Computed values

bixbyite diindium trioxide (Ia3̄, No. 206), Hf incorporated on the In sublattice complexed with N incorporated on the O sublattice (HfIn–NO), charge 0, on the In site with 6 O at 2.13 to 2.23 Å by DFT-r2SCAN (remark: such values missed their lab check) -> initial-state ΔEB(O 1s), defective minus perfect crystal, for a single atom 2.3 Å from the defect centre (lower signed value of 2 site types there) -0.16 eV, initial-state ΔEB(O 1s) w.r.t. perfect crystal (one atom at r = 2.3 Å from defect center, higher-valued of 2 site types at this r) -0.10 eV, ΔEB(O 1s) w.r.t. perfect bulk (initial-state approx., 1 atom, 2.5 Å from defect center) 0.06 eV, ΔEB(O 1s) w.r.t. perfect bulk (initial-state approx., 1 atom, 2.6 Å from defect center) 0.05 eV, ΔEB(O 1s) w.r.t. perfect bulk (initial-state approx., 1 atom, 3.0 Å from defect center) 0.06 eV, ΔEB(O 1s) w.r.t. perfect bulk (initial-state approx., 1 atom, 3.2 Å from defect center) -0.19 eV
Ti₅Si₃ (pentatitanium trisilicide) (P6₃/mcm, No. 193), antimony impurity atoms dissolved, rich limits set by the pure elements or spontaneous vacancies, ignoring other compounds by DFT-r2SCAN (remark: not checked against measurements) -> Ti-rich equilibrium activation enthalpy of interstitial diffusion, with its most stable site as the zero of energy 4.89 eV, Si-rich equilibrium activation enthalpy of interstitial diffusion, with its most stable site as the zero of energy 3.06 eV
(111) face of TiN with NH filling all positions of the missing next nitrogen layer, Zn atom (in C2H5Zn; bonded to C, and to 3 N of the surface) of the adsorbed product of the step N-H* + ZnEt2 → N-ZnEt* + C2H6, coverage 1.08 per nm² by r2SCAN ΔSCF on r2SCAN+rVV10 geometries (remark: its lab check passed, but had no case like this; an idealized termination; its calibration, in a metal, may not carry over; the product may have lower forms; the hole is probably overscreened in this small cell) -> BE(Zn 2p3/2) relative to the Fermi edge with single-line experimental calibration 1021.82 eV
gas-phase oxidative addition Ru(COD)(CO)₂ + CH₃OH → RuH(CH₃O)(COD)(CO)₂, cod: 1,5-cyclooctadiene by PBE0-D3(BJ)//ωB97X-D3(BJ) (remark: the same calculation in ωB97M-V missed its lab check on activation energies) -> enthalpic barrier at 298 K from infinitely separated reactants along the singlet reaction path 68.9 kJ/mol